Ge(111) with one F on each top Ge atom, etch step Br2(g) → Br (on a further Ge) + Br (on the site's own Ge), with the surface's Ge-Ge and Ge-Ge (the named bond) parted (the first reaction of Br2 near the Ge-Ge back bond of (*Ge)2GeF2; once the site has reacted with 1 F2), in-plane supercell area: 1.25 nm2 by transition-state theory on r2SCAN+rVV10 (remark: this method missed its lab check on barriers; an adsorbed atom starts beneath the surface; another bond may react more easily) → log10 of the gas-surface reaction rate per open site in s⁻¹ at 1 Torr and 25 °C, gas phase as the initial state -8.3, log10 of the gas-surface reaction rate per open site in s⁻¹ at 1 Torr and 250 °C, gas phase as the initial state -3.9, log10 of the gas-surface reaction rate per open site in s⁻¹ at 1 Torr and 600 °C, gas phase as the initial state -1.3, log10 of the rate coefficient in s⁻¹ for crossing the activation barrier from the adsorbed state, 25 °C -2.4, log10 of the rate coefficient in s⁻¹ for crossing the activation barrier from the adsorbed state, 250 °C 3.9, log10 of the rate coefficient in s⁻¹ for crossing the activation barrier from the adsorbed state, 600 °C 7.3
α-cristobalite SiO2(101) at a hydroxyl coverage of 4.9 nm⁻² (one OH per silanol Si), reaction O-GeH3* + H2O → O-GeH2(OH)* + H2 (co-reactant's ligand exchange; following O-H* + Ge2H6 → O-GeH3* + GeH4; the grafted Ge is bonded to one O of the surface; GeH3 = germyl), computational cell spanning 1.63 nm^2 by transition-state theory on r2SCAN+rVV10 (remark: this method missed its lab check on barriers) → common logarithm of the reaction rate in s⁻¹ per open site under 1 Torr of reactant gas at 100 °C -12.6, common logarithm of the reaction rate in s⁻¹ per open site under 1 Torr of reactant gas at 200 °C -10.0, common logarithm of the reaction rate in s⁻¹ per open site under 1 Torr of reactant gas at 300 °C -8.3, common logarithm of the reaction rate in s⁻¹ per open site under 1 Torr of reactant gas at 400 °C -7.1, log10(kf/s⁻¹) at 100 °C starting from the adsorbed pre-reaction complex -10.9, log10(kf/s⁻¹) at 200 °C starting from the adsorbed pre-reaction complex -6.5
Si(111) with one H on each top Si atom, etch step Cl2(g) → Cl (on a further Si) + Cl (on a further Si), with the surface's Si-Si and Si-Si parted, and Si-H formed (the first reaction of Cl2 near the Si-Si back bond of (*Si)2SiCl2; once the site has reacted with 1 HCl), in-plane supercell area: 1.15 nm2 by transition-state theory on RPBE//r2SCAN+rVV10 (remark: r2SCAN+rVV10 missed its lab check on barriers; another bond may react more easily) → log10 of the gas-surface reaction rate per open site in s⁻¹ at 1 Torr and 25 °C, gas phase as the initial state -12.7, log10 of the gas-surface reaction rate per open site in s⁻¹ at 1 Torr and 250 °C, gas phase as the initial state -5.9, log10 of the gas-surface reaction rate per open site in s⁻¹ at 1 Torr and 600 °C, gas phase as the initial state -2.0